Calculated properties

Compound & Space group & Case & Functional & Remark & Re 4f binding energy minus that of rhenium substituting for tungsten in charge state +1 [eV] \\
\hline
2H-WSe2 & P63/mmc & Re on W's site next to a vacancy of Se, 2H polytype, at the measured lattice, charge +1, atom: Re with 5 Se at 2.47 to 2.51 Å and 2 W at 3.07 Å, part of the defect & PBEsol ΔSCF on r²SCAN geometries & such values missed their lab check, which had only other elements; the frozen core may make Re's shifts too large; less sure, as charge may have moved towards the hole & -0.18 \\